Simulation summary

| Formula | Symmetry | System | Method | Remark | Result | measured |
|---|---|---|---|---|---|---|
| Y2RuSi2 | P4/mbm | - | r2SCAN+rVV10 | - | N(E) within ~0.2 eV of E_F 0.491 states/eV per atom | - |
| Sr3Ti2ZrO9 | P-3m1 | +2.4% biaxial strain in the (0001) plane, other dimensions held | optB88-vdW | - | theoretical bandgap energy 2.00 eV | - |
| BaMg2Cu2 | I4/mmm, no. 139 | -1.5% uniaxial strain along [001] | r2SCAN+SOC | - | average volume per atom 23.5 Å³/atom | - |
| Pt2CdCu | P4mm, no. 99 | on the lattice of Pt2AuCu | rev-vdW-DF2 | - | N(E) within ~0.2 eV of E_F 0.509 states/eV per atom; avg. Fermi velocity v_F 6.529 10⁵ m/s | - |
| ordered BaTe0.25Se0.75 | R-3m, no. 166 | - | AM05 | doubtful: it includes the strain energy of another functional's geometry | formation energy -1.97 eV/atom | - |
| NiIn4 | Pm-3m, no. 221 | - | HISS+SOC | - | N(E) within ~0.2 eV of E_F 0.421 states/eV per atom | - |
| Mg2TiGeSe6 | R3, no. 146 | - | PET-OMAD-S (machine-learned potential) | - | formation energy -0.80 eV/atom | - |
| LaNi4Cu | F-43m | - | SevenNet-0 (machine-learned potential) | - | formation energy -0.22 eV/atom | LaNi4Cu (P6/mmm): formation enthalpy = -34.2 kcal/mol (298 K, aluminum solution calorimetry) |
| Sn7Ge6Pb3 | Pm | - | DFT-PBEsol | - | theoretical bandgap energy 0.00 eV | - |
| wurtzite ZnTe | P63mc, no. 186 | +1.2% biaxial strain in the (10-10) plane | DFT-r2SCAN | - | softest optical mode frequency at q = 0 (negative if unstable) 43.67 cm^-1; average ε_∞ 7.681; zero-frequency electronic refractive index (directional average) 2.771 | unstrained ZnTe (cubic, F-43m): refractive index = 2.719 (at 2000 nm); unstrained ZnTe (zincblende, F-43m): electronic permittivity = 7.3 |
| TiSi2S6 | P-31m, no. 162 | - | vdW-DF2 | - | bulk elastic modulus 84 GPa | - |
| CdB2GeO6 | R-3 | on the lattice of MgB2GeO6 | HSE06+BSE | - | exciton binding energy (lowest direct state) 0.599 eV; n(589 nm) with excitonic effects 1.899 | - |